Simulation summary

formula & symmetry & system & functional & result \\
\hline
tetragonal SrRuPF(100) surface & P4/nmm, no. 129 & film 8.0 angstroms in thickness & HSE06 hybrid DFT & density of states N(E) averaged over approximately E$_F$ ± 0.2 eV 0.232 states/eV per atom \\
tetragonal Mg$_3$RhAg$_2$ & P4/mmm, no. 123 & - & PET-MAD-S 1.6 (machine-learned potential) & E$_f$ -0.35 eV/atom \\
monoclinic K$_2$SnHfSe$_4$ & P2/m, no. 10 & neutral v$_{\mathrm{Sn}}$, supercell size: 32 atoms & HSE06 hybrid DFT & calculated largest eigenvalue gap in the neighborhood of the Fermi level 0.724 eV; calculated energy separation between the highest filled and lowest empty states 0.724 eV \\
HfZr2Tl6Ga3 & Fmmm & - & HSE12s & cell volume per atom 21.7 A^3/atom \\
orthorhombic RbBeCl$_3$(010) surface & Cmc2$_1$, no. 36 & film 20.6 angstroms in thickness & HSE06 hybrid DFT & calculated lowest direct bandgap 6.393 eV \\
orthorhombic CoPt$_3$Cu$_2$ & Pmm2, no. 25 & - & r2SCAN meta-GGA & cell volume per atom 13.6 A^3/atom \\
monoclinic Ti$_5$Ta$_5$W$_2$ & C2/m, no. 12 & - & vdW-DF3-opt2 & density of states N(E) averaged over approximately E$_F$ ± 0.4 eV 1.378 states/eV per atom \\
monoclinic Sc$_7$TiMo$_2$Al$_6$ & C2, no. 5 & - & HSE06 hybrid DFT & cell volume per atom 18.6 A^3/atom \\